First-principles data

According to r2SCAN + SOC, conduction electrons in C2Li2O4 [P21/c] has a Seebeck coefficient (1e+18 cm⁻³ doping, 300 K) of -715 μV K⁻¹, a Seebeck coefficient (1e+19 cm⁻³ doping, 300 K) of -517 μV K⁻¹, a Seebeck coefficient (1e+20 cm⁻³ doping, 300 K) of -318 μV K⁻¹ and a Seebeck coefficient (1e+21 cm⁻³ doping, 300 K) of -125 μV K⁻¹.

According to HSE06 + SOC, electrons in tetragonal WO3 [P4/ncc] has a Seebeck coefficient (1e+18 cm⁻³ doping, 300 K) of -518 μV K⁻¹, a Seebeck coefficient (1e+19 cm⁻³ doping, 300 K) of -320 μV K⁻¹, a Seebeck coefficient (1e+20 cm⁻³ doping, 300 K) of -126 μV K⁻¹ and a Seebeck coefficient (1e+21 cm⁻³ doping, 300 K) of -16 μV K⁻¹.

According to r2SCAN + SOC, hole carriers in PtSSn [Pca21] (remark: The undoped crystal's own electrons and holes change the coefficient by 10 μV/K or more up to 10¹⁹ per cm³ at 900 K, and the second set's often at heavier doping and lower temperature too. Those values hang on the gap, and on giving electrons and holes the same relaxation time. r2SCAN usually makes a gap too narrow. HSE06 gives these bands a gap of 1.03 eV) has a Seebeck coefficient (1e+18 cm⁻³ doping, 300 K) of 579 μV K⁻¹, a Seebeck coefficient (1e+19 cm⁻³ doping, 300 K) of 383 μV K⁻¹, a Seebeck coefficient (1e+20 cm⁻³ doping, 300 K) of 205 μV K⁻¹ and a Seebeck coefficient (1e+21 cm⁻³ doping, 300 K) of 68 μV K⁻¹.

According to HSE06 + SOC, hole carriers in Ge8SeTe7 [R3m] has a Seebeck coefficient (1e+18 cm⁻³ doping, 300 K) of 487 μV K⁻¹, a Seebeck coefficient (1e+19 cm⁻³ doping, 300 K) of 292 μV K⁻¹, a Seebeck coefficient (1e+20 cm⁻³ doping, 300 K) of 124 μV K⁻¹ and a Seebeck coefficient (1e+21 cm⁻³ doping, 300 K) of 28 μV K⁻¹.

At the r2SCAN + SOC level, conduction electrons in Ag2S3SnTeZn [Cm] (remark: The undoped crystal's own electrons and holes change the coefficient by 10 μV/K or more up to 10¹⁸ per cm³ at 600 K and up to 10¹⁹ at 900 K, and the second set's often at heavier doping and lower temperature too. Those values hang on the gap, and on giving electrons and holes the same relaxation time. r2SCAN usually makes a gap too narrow. HSE06 gives these bands a gap of 0.89 eV) shows a Seebeck coefficient (1e+18 cm⁻³ doping, 300 K) of -240 μV K⁻¹, a Seebeck coefficient (1e+19 cm⁻³ doping, 300 K) of -88 μV K⁻¹ and a Seebeck coefficient (1e+20 cm⁻³ doping, 300 K) of -34 μV K⁻¹.

According to HSE06 hybrid DFT, electrons in SmVO4 [I41/a] has a Seebeck coefficient (1e+18 cm⁻³ doping, 300 K) of -702 μV K⁻¹, a Seebeck coefficient (1e+19 cm⁻³ doping, 300 K) of -505 μV K⁻¹, a Seebeck coefficient (1e+20 cm⁻³ doping, 300 K) of -312 μV K⁻¹ and a Seebeck coefficient (1e+21 cm⁻³ doping, 300 K) of -152 μV K⁻¹.

According to HSE06 hybrid DFT, hole carriers in half-Heusler BiNdPd has a Seebeck coefficient (1e+18 cm⁻³ doping, 300 K) of 408 μV K⁻¹, a Seebeck coefficient (1e+19 cm⁻³ doping, 300 K) of 217 μV K⁻¹ and a Seebeck coefficient (1e+20 cm⁻³ doping, 300 K) of 71 μV K⁻¹.

According to r2SCAN + SOC, holes in CdC2H3PO3·H2O [Pmn21] has a Seebeck coefficient (1e+18 cm⁻³ doping, 300 K) of 635 μV K⁻¹, a Seebeck coefficient (1e+19 cm⁻³ doping, 300 K) of 437 μV K⁻¹, a Seebeck coefficient (1e+20 cm⁻³ doping, 300 K) of 242 μV K⁻¹ and a Seebeck coefficient (1e+21 cm⁻³ doping, 300 K) of 77 μV K⁻¹.

According to r2SCAN + SOC, conduction electrons in SeTe2 [R3m] (remark: The undoped crystal's own electrons and holes change the coefficient by 10 μV/K or more up to 10¹⁹ per cm³ at 600 K and up to 10²⁰ at 900 K, and the second set's often at heavier doping and lower temperature too. Those values hang on the gap, and on giving electrons and holes the same relaxation time. r2SCAN usually makes a gap too narrow. HSE06 gives these bands a gap of 0.41 eV) has a Seebeck coefficient (1e+18 cm⁻³ doping, 300 K) of -301 μV K⁻¹, a Seebeck coefficient (1e+19 cm⁻³ doping, 300 K) of -139 μV K⁻¹, a Seebeck coefficient (1e+20 cm⁻³ doping, 300 K) of -107 μV K⁻¹ and a Seebeck coefficient (1e+21 cm⁻³ doping, 300 K) of -23 μV K⁻¹.

According to HSE06 + SOC, conduction electrons in CdPSbSn [Cc] has a Seebeck coefficient (1e+18 cm⁻³ doping, 300 K) of -141 μV K⁻¹ and a Seebeck coefficient (1e+19 cm⁻³ doping, 300 K) of -44 μV K⁻¹.

At the HSE06 + SOC level, hole carriers in AlBaNbO5 [C2/c] shows a Seebeck coefficient (1e+18 cm⁻³ doping, 300 K) of 700 μV K⁻¹, a Seebeck coefficient (1e+19 cm⁻³ doping, 300 K) of 502 μV K⁻¹, a Seebeck coefficient (1e+20 cm⁻³ doping, 300 K) of 308 μV K⁻¹ and a Seebeck coefficient (1e+21 cm⁻³ doping, 300 K) of 136 μV K⁻¹.

According to HSE06 + SOC, electrons in Sr(ClO3)2 [Fdd2] has a Seebeck coefficient (1e+18 cm⁻³ doping, 300 K) of -646 μV K⁻¹, a Seebeck coefficient (1e+19 cm⁻³ doping, 300 K) of -448 μV K⁻¹, a Seebeck coefficient (1e+20 cm⁻³ doping, 300 K) of -256 μV K⁻¹ and a Seebeck coefficient (1e+21 cm⁻³ doping, 300 K) of -96 μV K⁻¹.

According to HSE06 + SOC, hole carriers in AsPSnZn [R3m] has a Seebeck coefficient (1e+18 cm⁻³ doping, 300 K) of 428 μV K⁻¹, a Seebeck coefficient (1e+19 cm⁻³ doping, 300 K) of 250 μV K⁻¹, a Seebeck coefficient (1e+20 cm⁻³ doping, 300 K) of 112 μV K⁻¹ and a Seebeck coefficient (1e+21 cm⁻³ doping, 300 K) of 29 μV K⁻¹.

According to r2SCAN + SOC, conduction electrons in AlO3Pr [Pm-3m] has a Seebeck coefficient (1e+18 cm⁻³ doping, 300 K) of -440 μV K⁻¹, a Seebeck coefficient (1e+19 cm⁻³ doping, 300 K) of -247 μV K⁻¹, a Seebeck coefficient (1e+20 cm⁻³ doping, 300 K) of -88 μV K⁻¹ and a Seebeck coefficient (1e+21 cm⁻³ doping, 300 K) of -22 μV K⁻¹.

At the HSE06 + SOC level, hole carriers in Pt2RbS3 [R-3m] shows a Seebeck coefficient (1e+18 cm⁻³ doping, 300 K) of 694 μV K⁻¹, a Seebeck coefficient (1e+19 cm⁻³ doping, 300 K) of 495 μV K⁻¹, a Seebeck coefficient (1e+20 cm⁻³ doping, 300 K) of 298 μV K⁻¹ and a Seebeck coefficient (1e+21 cm⁻³ doping, 300 K) of 104 μV K⁻¹.

At the r2SCAN + SOC level, conduction electrons in AgMgTe3Y [P21/m] (remark: The undoped crystal's own electrons and holes change the coefficient by 10 μV/K or more up to 10¹⁹ per cm³ at 900 K, and the second set's often at heavier doping and lower temperature too. Those values hang on the gap, and on giving electrons and holes the same relaxation time. r2SCAN usually makes a gap too narrow. HSE06 gives these bands a gap of 0.89 eV) shows a Seebeck coefficient (1e+18 cm⁻³ doping, 300 K) of -413 μV K⁻¹, a Seebeck coefficient (1e+19 cm⁻³ doping, 300 K) of -220 μV K⁻¹ and a Seebeck coefficient (1e+20 cm⁻³ doping, 300 K) of -67 μV K⁻¹.

At the r2SCAN + SOC level, conduction electrons in As2Ba2O8Sr [R-3m] shows a Seebeck coefficient (1e+18 cm⁻³ doping, 300 K) of -385 μV K⁻¹, a Seebeck coefficient (1e+19 cm⁻³ doping, 300 K) of -197 μV K⁻¹ and a Seebeck coefficient (1e+20 cm⁻³ doping, 300 K) of -61 μV K⁻¹.

According to HSE06 + SOC, hole carriers in Mg3O4Zn [P4/mmm] has a Seebeck coefficient (1e+18 cm⁻³ doping, 300 K) of 607 μV K⁻¹, a Seebeck coefficient (1e+19 cm⁻³ doping, 300 K) of 409 μV K⁻¹, a Seebeck coefficient (1e+20 cm⁻³ doping, 300 K) of 211 μV K⁻¹ and a Seebeck coefficient (1e+21 cm⁻³ doping, 300 K) of 42 μV K⁻¹.

According to r2SCAN + SOC, hole carriers in AsP3 [Cm] (remark: The undoped crystal's own electrons and holes change the coefficient by 10 μV/K or more up to 10¹⁹ per cm³ at 300 K, up to 10²⁰ at 600 K and up to 10²⁰ at 900 K, and the second set's often at heavier doping and lower temperature too. Those values, of which some even have their sign reversed, hang on the gap, and on giving electrons and holes the same relaxation time. r2SCAN usually makes a gap too narrow. HSE06 gives these bands a gap of 0.55 eV) has a Seebeck coefficient (1e+18 cm⁻³ doping, 300 K) of 18 μV K⁻¹, a Seebeck coefficient (1e+19 cm⁻³ doping, 300 K) of 291 μV K⁻¹, a Seebeck coefficient (1e+20 cm⁻³ doping, 300 K) of 131 μV K⁻¹ and a Seebeck coefficient (1e+21 cm⁻³ doping, 300 K) of 25 μV K⁻¹.

At the HSE06 + SOC level, hole carriers in BaCuSb [P63/mmc] shows a Seebeck coefficient (1e+18 cm⁻³ doping, 300 K) of 21 μV K⁻¹, a Seebeck coefficient (1e+19 cm⁻³ doping, 300 K) of 65 μV K⁻¹ and a Seebeck coefficient (1e+20 cm⁻³ doping, 300 K) of 35 μV K⁻¹.

According to r2SCAN + SOC, conduction electrons in CdCu4S8Sn2Zn [P-42m] (remark: The undoped crystal's own electrons and holes change the coefficient by 10 μV/K or more up to 10¹⁸ per cm³ at 600 K and up to 10¹⁹ at 900 K, and the second set's often at heavier doping and lower temperature too. Those values hang on the gap, and on giving electrons and holes the same relaxation time. r2SCAN usually makes a gap too narrow. HSE06 gives these bands a gap of 1.13 eV) has a Seebeck coefficient (1e+18 cm⁻³ doping, 300 K) of -207 μV K⁻¹, a Seebeck coefficient (1e+19 cm⁻³ doping, 300 K) of -76 μV K⁻¹ and a Seebeck coefficient (1e+20 cm⁻³ doping, 300 K) of -31 μV K⁻¹.

At the r2SCAN + SOC level, hole carriers in BaH2O2 [P21/c] (remark: The holes are so heavy that they may hop rather than move in bands, which the calculation assumes) shows a Seebeck coefficient (1e+18 cm⁻³ doping, 300 K) of 666 μV K⁻¹, a Seebeck coefficient (1e+19 cm⁻³ doping, 300 K) of 468 μV K⁻¹, a Seebeck coefficient (1e+20 cm⁻³ doping, 300 K) of 273 μV K⁻¹ and a Seebeck coefficient (1e+21 cm⁻³ doping, 300 K) of 99 μV K⁻¹.

According to HSE06 + SOC, conduction electrons in C12H10Br4Hg2N4 [P-1] has a Seebeck coefficient (1e+18 cm⁻³ doping, 300 K) of -675 μV K⁻¹, a Seebeck coefficient (1e+19 cm⁻³ doping, 300 K) of -477 μV K⁻¹, a Seebeck coefficient (1e+20 cm⁻³ doping, 300 K) of -281 μV K⁻¹ and a Seebeck coefficient (1e+21 cm⁻³ doping, 300 K) of -95 μV K⁻¹.

According to r2SCAN + SOC, electrons in Y2MgF8 [C2/m] has a Seebeck coefficient (1e+18 cm⁻³ doping, 300 K) of -457 μV K⁻¹, a Seebeck coefficient (1e+19 cm⁻³ doping, 300 K) of -267 μV K⁻¹, a Seebeck coefficient (1e+20 cm⁻³ doping, 300 K) of -131 μV K⁻¹ and a Seebeck coefficient (1e+21 cm⁻³ doping, 300 K) of -87 μV K⁻¹.

At the HSE06 + SOC level, conduction electrons in Al2BaO4 [Ama2] shows a Seebeck coefficient (1e+18 cm⁻³ doping, 300 K) of -392 μV K⁻¹, a Seebeck coefficient (1e+19 cm⁻³ doping, 300 K) of -202 μV K⁻¹ and a Seebeck coefficient (1e+20 cm⁻³ doping, 300 K) of -63 μV K⁻¹.

At the r2SCAN + SOC level, hole carriers in K2NiF4-type Ba2O4Pb shows a Seebeck coefficient (1e+18 cm⁻³ doping, 300 K) of 753 μV K⁻¹, a Seebeck coefficient (1e+19 cm⁻³ doping, 300 K) of 555 μV K⁻¹, a Seebeck coefficient (1e+20 cm⁻³ doping, 300 K) of 358 μV K⁻¹ and a Seebeck coefficient (1e+21 cm⁻³ doping, 300 K) of 171 μV K⁻¹.

According to r2SCAN + SOC, hole carriers in MgSeTeZn [R3m] has a Seebeck coefficient (1e+18 cm⁻³ doping, 300 K) of 427 μV K⁻¹, a Seebeck coefficient (1e+19 cm⁻³ doping, 300 K) of 238 μV K⁻¹, a Seebeck coefficient (1e+20 cm⁻³ doping, 300 K) of 87 μV K⁻¹ and a Seebeck coefficient (1e+21 cm⁻³ doping, 300 K) of 26 μV K⁻¹.

At the HSE06 + SOC level, conduction electrons in B2Ir2Sr [Fddd] shows a Seebeck coefficient (1e+18 cm⁻³ doping, 300 K) of 7 μV K⁻¹, a Seebeck coefficient (1e+19 cm⁻³ doping, 300 K) of 7 μV K⁻¹, a Seebeck coefficient (1e+20 cm⁻³ doping, 300 K) of 6 μV K⁻¹ and a Seebeck coefficient (1e+21 cm⁻³ doping, 300 K) of 1 μV K⁻¹.

According to r2SCAN + SOC, conduction electrons in CaF8O2V2 [C2/m] (remark: The electrons are so heavy that they may hop rather than move in bands, which the calculation assumes) has a Seebeck coefficient (1e+18 cm⁻³ doping, 300 K) of -798 μV K⁻¹, a Seebeck coefficient (1e+19 cm⁻³ doping, 300 K) of -600 μV K⁻¹, a Seebeck coefficient (1e+20 cm⁻³ doping, 300 K) of -402 μV K⁻¹ and a Seebeck coefficient (1e+21 cm⁻³ doping, 300 K) of -210 μV K⁻¹.

At the r2SCAN + SOC level, holes in AgZn2InTe4 [I-42m] (remark: The undoped crystal's own electrons and holes change the coefficient by 10 μV/K or more up to 10¹⁸ per cm³ at 900 K, and the second set's often at heavier doping and lower temperature too. Those values hang on the gap, and on giving electrons and holes the same relaxation time. r2SCAN usually makes a gap too narrow. HSE06 gives these bands a gap of 1.28 eV) shows a Seebeck coefficient (1e+18 cm⁻³ doping, 300 K) of 420 μV K⁻¹, a Seebeck coefficient (1e+19 cm⁻³ doping, 300 K) of 244 μV K⁻¹, a Seebeck coefficient (1e+20 cm⁻³ doping, 300 K) of 107 μV K⁻¹ and a Seebeck coefficient (1e+21 cm⁻³ doping, 300 K) of 31 μV K⁻¹.

According to r2SCAN + SOC, electrons in Mg3Al2N4 [C2/c] has a Seebeck coefficient (1e+18 cm⁻³ doping, 300 K) of -336 μV K⁻¹, a Seebeck coefficient (1e+19 cm⁻³ doping, 300 K) of -154 μV K⁻¹ and a Seebeck coefficient (1e+20 cm⁻³ doping, 300 K) of -43 μV K⁻¹.

According to r2SCAN + SOC, electrons in ScMo2O7F [P2/c] has a Seebeck coefficient (1e+18 cm⁻³ doping, 300 K) of -608 μV K⁻¹, a Seebeck coefficient (1e+19 cm⁻³ doping, 300 K) of -410 μV K⁻¹, a Seebeck coefficient (1e+20 cm⁻³ doping, 300 K) of -213 μV K⁻¹ and a Seebeck coefficient (1e+21 cm⁻³ doping, 300 K) of -43 μV K⁻¹.